Computed values

crystal & space group & method & remark & result \\
\hline
FeNiSi4 & I41/amd, #141 & r2SCAN & - & crystal density 4.93 g/cm3; energy relative to competing phases 25 meV per atom; energy of cohesion 4.96 eV per atom; DOS at the Fermi level 0.32 per eV per atom \\
CsBiSb & C2/m, #12 & r2SCAN+rVV10 & with spin-orbit coupling & energy relative to competing phases 76 meV per atom \\